Simulation summary

According to r²SCAN, monoclinic GaInLi2Mg2O6 (C2) has a directional harmonic mean hole mass ⟨1/mh*⟩⁻¹ of 1.211 m_e, a Γ-point frequency of the computational cell's topmost phonon branch of 617.6 cm⁻¹ and a mixing energy relative to LiMgInO3 and LiMgGaO3 in the Imm2 structure of 10.07 meV/atom. At the r²SCAN level, orthorhombic Br2Cl2HgNa2 (Cmmm) (remark: doubtful) shows a directional harmonic mean hole mass ⟨1/mh*⟩⁻¹ of 1.074 m_e. According to GAM, triclinic Cl2PtTe (P-1) has a directional harmonic mean hole mass ⟨1/mh*⟩⁻¹ of 1.272 m_e. According to r2SCAN+D3(BJ), tetragonal La2OS2 (P4/nmm) has a directional harmonic mean hole mass ⟨1/mh*⟩⁻¹ of 1.189 m_e. According to mBJ, rhombohedral Ge4S3Te (R3m) has a directional harmonic mean hole mass ⟨1/mh*⟩⁻¹ of 0.410 m_e. At the LDA level, trigonal Al2C2Sr (P-3m1) shows a directional harmonic mean hole mass ⟨1/mh*⟩⁻¹ of 0.473 m_e. According to r2SCAN+D3(BJ), monoclinic At6F3LaLu2 (Cm) has a directional harmonic mean hole mass ⟨1/mh*⟩⁻¹ of 0.469 m_e. According to PBEsol, monoclinic InLaSe3 (P21/m) has a directional harmonic mean hole mass ⟨1/mh*⟩⁻¹ of 0.705 m_e, a modulus of rigidity (Hill average) of 11.78 GPa, a polycrystalline Young's modulus (Hill) of 32.38 GPa, a Hill-averaged Poisson ratio of 0.374 and a polycrystalline P-wave velocity of 3.213 km s⁻¹. At the PBEsol level, tetragonal BrLa3O4 (P4/mmm) (remark: doubtful) shows a directional harmonic mean hole mass ⟨1/mh*⟩⁻¹ of 1.979 m_e. According to r²SCAN, monoclinic HfO8Sn2Zr (C2) has a directional harmonic mean hole mass ⟨1/mh*⟩⁻¹ of 2.161 m_e, a Γ-point frequency of the computational cell's topmost phonon branch of 734.7 cm⁻¹ and a mixing energy relative to ZrSnO4 and HfSnO4 in the C2/c structure of 0.197 meV/atom. At the PBEsol level, rhombohedral Al8As3PSb4 (R3m) shows a directional harmonic mean hole mass ⟨1/mh*⟩⁻¹ of 0.267 m_e, a modulus of rigidity (Hill average) of 33.43 GPa, a polycrystalline Young's modulus (Hill) of 85.06 GPa, a c11 of 111.8 GPa and a c12 of 38.70 GPa. At the HSE06 level, rhombohedral BaI6Rb2Sn (R3) (remark: doubtful) shows a directional harmonic mean hole mass ⟨1/mh*⟩⁻¹ of 1.123 m_e.